Si(001)-(2×1):H surface (termination intact outside the sites involved), band of the symmetric stretch of H bonded to B and Si (mixed with the antisymmetric stretch of H bonded to B and Si; one mode per cell) at the reacting site after the step B2H6(g) → BH3* + BH3(g) (at the two atoms of one dimer (bare Si and bare Ge)), 2.4 nm² cell by rev-vdW-DF2 (remark: the product may have lower forms) → harmonic wavenumber 1632 1/cm
(101) facet of SiO2 (α-cristobalite) terminated by NH2 at an areal density of 4.9 nm⁻², band of the rock of CH3 bonded to C (mixed with the C-C stretch of CH3 bonded to C; the 3rd highest in wavenumber of 4 such; 2 modes per cell) at the reacting site after the step N-H* + Hf(NEtMe)4 → N-Hf(NEtMe)3* + HNEtMe, 1.6 nm² cell by PBEsol (remark: such values missed their lab check in r2SCAN+rVV10; one of several forms of this termination; the product may have lower forms) → intensity-weighted band centre (harmonic) 869 1/cm